Calculated properties

Formula & Symmetry & Method & Remark & Result \\
\hline
P4/mmm TiAl (101)/Pm3̄m Ca₃PN (100) interface, fit 4 & - & r2SCAN+rVV10 with HSE06 band edges & this method failed a lab check: a barrier's change between two metals on one substrate & n-type barrier height 0.603 eV; p-type barrier height 1.02 eV \\
Fm-3m Au(110) on P21/c Ba3As14(010) & - & r2SCAN+rVV10 & this method failed a lab check: work of separation & W_sep 1.11 J/m² \\
Mn₃FeSi₄ (112̄0) surface & R3 & r2SCAN meta-GGA & - & surface formation energy 1.8 J/m² \\
I4₁/amd Sn (100)/R3̄m SrNiF₆ (112̄0) stack & - & r2SCAN+rVV10 & - & minimum interfacial distance 2.03 Å; interface dipole potential step ΔV -3.43 eV \\
Pbcm TlF (001) on P6₃/mmc MoTe₂ (0001) & - & r2SCAN+rVV10 with HSE06 band edges & - & valence band offset Ev(TlF) − Ev(MoTe₂) -1.21 eV; conduction band offset Ec(TlF) − Ec(MoTe₂) 1.07 eV \\
vertical MgAl₂Se₄/MoSSe heterostructure of monolayers & - & r2SCAN+rVV10 with HSE06 band edges & - & conduction band offset Ec(MgAl₂Se₄) − Ec(MoSSe) 0.347 eV \\
Fm-3m Al(100) on P-3m1 SrZn2P2(10-11) & - & r2SCAN+rVV10 with HSE06 band edges & this method failed a lab check: a barrier's change between two metals on one substrate & n-type barrier height 0.986 eV; p-type barrier height 0.460 eV \\
R3̄m RbLaS₂ (101̄4) on P4₂/mnm TiO₂ (100) & - & r2SCAN+rVV10 with HSE06 band edges & - & valence band offset Ev(RbLaS₂) − Ev(TiO₂) 1.60 eV; conduction band offset Ec(RbLaS₂) − Ec(TiO₂) 1.66 eV \\
P6₃mc ZnO (112̄0) on I4̄ Cu₂ZnSnS₄ (100), fit 2 & - & r2SCAN+rVV10 with HSE06 band edges & - & valence band offset Ev(ZnO) − Ev(Cu₂ZnSnS₄) -1.10 eV; conduction band offset Ec(ZnO) − Ec(Cu₂ZnSnS₄) 0.0903 eV \\
monolayer SnSe2 on TiN(110) & - & r2SCAN+rVV10 & the sheet didn't stay whole & work per unit area to rigidly separate the interface 4.26 J/m²; interlayer spacing at the contact 2.38 Å; work function Φ of the contact 3.08 eV; vacuum level (VL) shift due to the added sheet 2.01 eV \\
R-3c Ga2O3(01-12) on Cmc21 Si2N2O(100), fit 3 & - & r2SCAN+rVV10 & - & minimum interfacial distance 1.65 Å \\
F4̄3m YNiSb (110)/Fm3̄m NaI (110) stack, fit 2 & - & r2SCAN+rVV10 & - & W_sep 1.14 J/m²; minimum interfacial distance 2.78 Å; interface dipole potential step ΔV 0.916 eV \\